Within LDA, LiBeP (P4/nmm) is found to have a hole mass (harmonic mean over directions) of 0.354 m_e. AsTa₃ (Pm3̄n) was studied in PBEsol (remark: without LO-TO splitting), where its highest zone-center phonon frequency equals 239 cm⁻¹.